Calculated properties

r2SCAN run on hexagonal ZrPtGe in P6̄2m finished: mass per unit volume = 11.54 g/cm3, energy relative to the most stable decomposition products = 111 meV atom⁻¹, atomisation energy per atom = 6.10 eV/atom, DOS at EF = 0.38 per eV per atom
r2SCAN run on trigonal BaTa₂O₆ in P3̄1m finished: mass per unit volume = 7.02 g/cm3, energy relative to the most stable decomposition products = 17 meV atom⁻¹, atomisation energy per atom = 7.15 eV/atom [experiment: BaTa2O6 (hexagonal, P6/mmm): density 7.65 g/cm³ (experimental density)]
r2SCAN run on LiTiAu2Sn2 in I-42d finished: mass per unit volume = 9.04 g/cm3, energy relative to the most stable decomposition products = -20 meV atom⁻¹, atomisation energy per atom = 3.70 eV/atom, DOS at EF = 0.62 per eV per atom
r²SCAN+rVV10 run on rhombohedral SrBi₂Te₄ in R3̄m finished: mass per unit volume = 6.74 g/cm3, energy relative to the most stable decomposition products = 38 meV atom⁻¹, atomisation energy per atom = 3.17 eV/atom